First-principles data

1. SrNiAl3 (space group Pnma): DFT-r2SCAN (remark: metallic, and in good metals electrons carry most of the heat) ratio of bulk modulus to shear modulus 1.53, P-wave velocity V_P 5.78 km/s, v_t 3.42 km/s, average sound speed v_avg 3.78 km/s, Θ_D 422 K, glass limit of κ_lat 0.98 W/m·K
2. Ra2In2O5 (space group Ima2): r2SCAN shifted to the HSE06 gap calculated absorption onset energy minus bandgap 0.57 eV, energy at which direct absorption first reaches 10 per micrometre 3.48 eV, coefficient of direct absorption for 589 nm light 0.00 per μm, ideal solar cell efficiency for a 0.5 μm thick absorber with direct absorption only 9.6 %
3. AuSnTe4 (space group P2/m): r2SCAN+rVV10 imaginary part of the dielectric constant due to interband transitions at 0.5 eV 16, imaginary part of the dielectric constant due to interband transitions at 0.75 eV 16, imaginary part of the dielectric constant due to interband transitions at 1 eV 17, imaginary part of the dielectric constant due to interband transitions at 1.25 eV 20, imaginary part of the dielectric constant due to interband transitions at 1.5 eV 20, imaginary part of the dielectric constant due to interband transitions at 2 eV 14
4. Sb2F13 (space group P-1): r2SCAN+rVV10 volume 13.8 Å^3/atom
5. La5As4Se (space group C2/m): r2SCAN+rVV10 free-carrier plasma energy without interband screening 3.06 eV, lowest principal unscreened plasma frequency 3.00 eV, lowest-energy plasmon 0.94 eV, interband threshold energy E_ib 1.41 eV, optical transparency window width ΔE above the plasmon 0.47 eV, solar absorptance of an opaque sample 67 %
6. Cs5GeAs3 (space group Pnma): r2SCAN+rVV10 avg. Bader vol. (Cs) 38.2 Å³, avg. Bader vol. (Ge) 22.8 Å³, avg. Bader vol. (As) 44.0 Å³
7. Sr2Ir2Al3 (space group C2/m): DFT-r2SCAN average QTAIM charge of Sr 1.31 e, average QTAIM charge of Ir -3.46 e, average QTAIM charge of Al 1.43 e
8. CuInTiS4 (space group Imma): DFT-r2SCAN avg. Bader vol. (Cu) 14.2 Å³, avg. Bader vol. (In) 14.6 Å³, avg. Bader vol. (Ti) 9.1 Å³, avg. Bader vol. (S) 24.5 Å³
9. Ba2Pr2Co4O11 (space group P2/m): r2SCAN+U Ba 5p orbital occupancy per atom 5.9, centroid of the occupied Ba 5p PDOS (E_F = 0) -11.49 eV, Pr 5d orbital occupancy per atom 1.2, centroid of the occupied Pr 5d PDOS (E_F = 0) -3.58 eV, Co 3d orbital occupancy per atom 7.0, centroid of the occupied Co 3d PDOS (E_F = 0) -4.39 eV
10. YMnSi (space group Pnma): DFT-r2SCAN volume 19.2 Å^3/atom
11. Sc6TiSe8 (space group Fm-3m): DFT-r2SCAN largest sphere-integrated spin magnetisation 1.34 μB
12. ZrVB4 (space group Pbam): DFT-r2SCAN E_f -0.84 eV atom⁻¹
13. VFe4 (space group I4/m): DFT-r2SCAN ⟨ε_2^inter⟩ (800–2500 nm) 37
14. Sr6Co4O13 (space group C2/m): r2SCAN+U shear modulus G 57.0 GPa, tensile modulus 147 GPa, Poisson's ratio ν 0.29, mass per unit volume 5.36 g cm⁻³, bulk modulus of elasticity 119 GPa, elastic anisotropy index Aᵁ 0.83
15. K6Au2HgO (space group C2/m): DFT-r2SCAN volume 34.0 Å^3/atom
16. AgCu3Se2 (space group C2/m): DFT-r2SCAN average QTAIM charge of Ag 0.35 e, average QTAIM charge of Cu 0.29 e, average QTAIM charge of Se -0.61 e